compound & case & theory & remark & result \\
\hline
cluster of 5 Ti atoms on the bare RuAl(110) surface & lowest form found, unreacted with the surface & DFT (PBEsol) & the same calculation in r2SCAN+rVV10 missed its lab check & cluster binding energy per atom vs. separated adatoms on the surface (positive = bound) -0.32 eV; energy required to detach a single atom from the cluster onto the bare surface as an isolated adatom -0.21 eV; E$_{f}$/atom, referenced to the bulk metal -0.44 eV; average binding energy per atom of the supported cluster, free-atom reference (positive = bound) 6.26 eV; fragmentation energy into adsorbed clusters of 3 and 2 atoms -0.65 eV \\
a 2-atom Mg cluster on Ta(110) & lowest form found, unreacted with the surface & r²SCAN+rVV10 & this method missed its lab check & cluster binding energy per atom vs. separated adatoms on the surface (positive = bound) -0.03 eV; energy required to detach a single atom from the cluster onto the bare surface as an isolated adatom -0.05 eV; E$_{f}$/atom, referenced to the bulk metal -0.52 eV; average binding energy per atom of the supported cluster, free-atom reference (positive = bound) 2.33 eV \\
a 3-atom Nb cluster on graphene & lowest form found, unreacted with the surface & DFT (PBEsol) & the same calculation in r2SCAN+rVV10 missed its lab check & cluster binding energy per atom vs. separated adatoms on the surface (positive = bound) 2.48 eV; energy required to detach a single atom from the cluster onto the bare surface as an isolated adatom 4.48 eV; E$_{f}$/atom, referenced to the bulk metal 3.23 eV \\
Pt(111)-supported Sn6 cluster & lowest form found, unreacted with the surface & RPBE & the same calculation in r2SCAN+rVV10 missed its lab check; a larger cell may hold a lower, longer shape & cluster binding energy per atom vs. separated adatoms on the surface (positive = bound) -0.44 eV; energy required to detach a single atom from the cluster onto the bare surface as an isolated adatom -1.10 eV; average binding energy per atom of the supported cluster, free-atom reference (positive = bound) 4.08 eV; fragmentation energy into adsorbed clusters of 4 and 2 atoms -1.36 eV; fragmentation energy into adsorbed clusters of 3 and 3 atoms -1.48 eV \\
cobalt cluster (n = 2) on a bare monoclinic-phase ZrO$_{2}$($\bar{1}$11) substrate & lowest form found, unreacted with the surface & r²SCAN+rVV10 & this method missed its lab check; rests on an intact structure that is metastable against reacting with the surface & cluster binding energy per atom vs. separated adatoms on the surface (positive = bound) 0.67 eV; energy required to detach a single atom from the cluster onto the bare surface as an isolated adatom 1.34 eV \\
cluster of 3 In atoms on adsorbate-free Ge(100) in the p(2×2) buckled-dimer reconstruction & lowest form found, unreacted with the surface & rev-vdW-DF2 & the same calculation in r2SCAN+rVV10 missed its lab check; may include a change of the surface itself & cluster binding energy per atom vs. separated adatoms on the surface (positive = bound) 0.07 eV; energy required to detach a single atom from the cluster onto the bare surface as an isolated adatom 0.01 eV; average binding energy per atom of the supported cluster, free-atom reference (positive = bound) 2.51 eV \\
Rh(111)-supported Pt5 cluster & lowest form found, unreacted with the surface & DFT (PBEsol) & the same calculation in r2SCAN+rVV10 missed its lab check; a larger cell may hold a lower, longer shape & cluster binding energy per atom vs. separated adatoms on the surface (positive = bound) 0.61 eV; energy required to detach a single atom from the cluster onto the bare surface as an isolated adatom 1.10 eV; E$_{f}$/atom, referenced to the bulk metal 0.57 eV; fragmentation energy into adsorbed clusters of 3 and 2 atoms 1.22 eV \\
a 2-atom Zn cluster on Ir(111) & lowest form found, unreacted with the surface & DFT (PBEsol) & the same calculation in r2SCAN+rVV10 missed its lab check & cluster binding energy per atom vs. separated adatoms on the surface (positive = bound) 0.01 eV; energy required to detach a single atom from the cluster onto the bare surface as an isolated adatom 0.02 eV; E$_{f}$/atom, referenced to the bulk metal -0.36 eV; average binding energy per atom of the supported cluster, free-atom reference (positive = bound) 1.95 eV \\